DFT results

r²SCAN run on alpha-stannous oxide (P4/nmm), substitutional F impurity at the O site complexed with a substitutional Na impurity at the Sn site finished: lowest obtained energy ΔE_min at 4.24 Å defect spacing and charge 0, measured from the closest-pair configuration = 0.38 eV, lowest obtained energy ΔE_min at 4.41 Å defect spacing and charge 0, measured from the closest-pair configuration = 0.24 eV
r²SCAN run on Ba4MnGa2S6F4 (Cmce), (201) surface, ending in S over Ga, from the bulk band edges finished: ionisation energy = 4.6 eV